Simulation summary

crystal & system & functional & remark & result \\
\hline
ZrO$_{2}$:Ba (Pca2₁, 3.12% cation-site substitution, 1.56% of O sites vacant for charge balance) & Zr$_{31}$BaO$_{63}$ SQS (one configuration), (111) film strained biaxially by +2%, collective polarization reversal, anions crossing the cation planes, Pbcm-mediated & HSE06 on r2SCAN+rVV10 geometries & - & calculated electronic band gap (at the transition state) 4.93 eV \\
bilayer heterojunction with a SnSe$_{2}$ top layer and a polar CuInP$_{2}$Se$_{6}$ bottom layer & √3×√3 overlayer rotated by 30° on a 1×1 polar layer strained to match it, the polar layer's out-of-plane polarization pointing into SnSe$_{2}$, which sits on the side holding the Cu & HSE06 on r2SCAN+rVV10 geometries & not checked against measurements & calculated electronic band gap 1.26 eV \\
(Mg, Nb)-codoped GaN in the rocksalt structure (25% and 12.5% of cation sites, respectively) & zero stress, one Ga$_{30}$Mg$_{12}$Nb$_{6}$N$_{48}$ special quasirandom structure (SQS) & HSE06 on r2SCAN+rVV10 geometries & this method missed its lab check & calculated electronic band gap (counting any defect levels) 2.56 eV \\
Zn/Ta co-substituted GaN in the layered hexagonal phase, kept flat, with cation-site fractions of 16.7% and 8.33%, respectively & zero stress, one Ga$_{36}$Zn$_{8}$Ta$_{4}$N$_{48}$ special quasirandom structure (SQS) & LDA & the same calculation in HSE06 missed its lab check & calculated electronic band gap (counting any defect levels) 1.30 eV \\
P21/c HfO$_{2}$ & in-plane cell vectors of the polar phase's (101) plane scaled by +1% biaxial strain, own orientation of lowest energy & HSE06 on r2SCAN+rVV10 geometries & not checked against measurements; the monoclinic phase is strongly distorted & calculated electronic band gap 6.41 eV \\
antipolar orthorhombic (Pbca) ZrO2 with Sr on 3.12% of the cation sites and compensating vacancies on 1.56% of the O sites & clamped to the polar phase's (001) plane at -3% biaxial strain, in its own lowest orientation, one quasi-random Zr31SrO63 cell & HSE06 on r2SCAN+rVV10 geometries & not checked against measurements & calculated electronic band gap (counting any defect levels) 5.41 eV \\
wurtzite Zn0.67Mg0.33O with Zr on 4.17% of the cation sites and compensating vacancies on 4.17% of the cation sites & stress-free, one quasi-random Zn28Mg16Zr2O48 cell & HSE06 & this method missed its lab check & calculated electronic band gap (counting any defect levels) 3.23 eV \\
Hf$_{0.5}$Zr$_{0.5}$O$_{2}$:Er (Pca2₁, 12.5% cation-site substitution, 3.12% of O sites vacant for charge balance) & zero stress, single Hf$_{14}$Zr$_{14}$Er$_{4}$O$_{62}$ SQS cell, homogeneous polarization switching with polar and spacer layers interchanged & HSE06 on r2SCAN+rVV10 geometries & 4f levels left out & calculated electronic band gap (at the transition state) 5.25 eV \\
La,Ta-codoped polar orthorhombic ZrO$_{2}$ (Pca2₁) with 6.25% La and 6.25% Ta on the cation sites & zero stress, one Zr$_{28}$La$_{2}$Ta$_{2}$O$_{64}$ special quasirandom structure (SQS) & LDA & not checked against measurements & calculated electronic band gap (counting any defect levels) 3.59 eV \\
polar orthorhombic (Pca21) Hf$_{0.5}$Zr$_{0.5}$O$_{2}$ with Ce on 12.5% of the cation sites & (001) growth plane, -2% biaxial strain, disorder represented by a single quasi-random Hf$_{14}$Zr$_{14}$Ce$_{4}$O$_{64}$ supercell & PBEsol & not checked against measurements & calculated electronic band gap (counting any defect levels) 2.10 eV \\
wurtzite GaN with Li on 2.08% of the cation sites and Si on 4.17% of the cation sites & stress-free, one quasi-random Ga45Si2LiN48 cell & HSE06 & this method missed its lab check & calculated electronic band gap (counting any defect levels) 2.84 eV \\
ZrO$_{2}$:Gd (Pca2₁, 12.5% cation-site substitution, 3.12% of O sites vacant for charge balance) & (111) growth plane, 0% biaxial strain, disorder represented by a single quasi-random Zr$_{28}$Gd$_{4}$O$_{62}$ supercell & r2SCAN & not checked against measurements; a more distorted form of the stress-free polar phase is lower; 4f levels left out & calculated electronic band gap (counting any defect levels) 3.98 eV \\
Sc,Nb-codoped polar orthorhombic ZrO$_{2}$ (Pca2₁) with 3.12% Sc and 3.12% Nb on the cation sites & zero stress, one Zr$_{30}$ScNbO$_{64}$ special quasirandom structure (SQS) & HSE06 & not checked against measurements & calculated electronic band gap (counting any defect levels) 4.77 eV \\
polar orthorhombic (Pca21) HfO2 with Co on 6.25% of the cation sites and compensating vacancies on 3.12% of the O sites & stress-free, one quasi-random Hf30Co2O62 cell, lowest unconstrained path found for polarization reversal in 32 formula units & HSE06 on r2SCAN+rVV10 geometries & - & calculated electronic band gap (at the transition state) 4.25 eV \\
WSe$_{2}$ multilayer with 3 layers ordered AbA, BaB, AbA from bottom to top & stacking order: bottom → top, anions: uppercase & rev-vdW-DF2 with spin-orbit coupling & not checked against measurements & calculated electronic band gap 1.05 eV \\
monoclinic (P21/c) Hf0.5Zr0.5O2 with Si on 6.25% of the cation sites & clamped to the polar phase's (001) plane at +2% biaxial strain, in its own lowest orientation, one quasi-random Hf15Zr15Si2O64 cell & HSE06 on r2SCAN+rVV10 geometries & not checked against measurements & calculated electronic band gap (counting any defect levels) 5.57 eV \\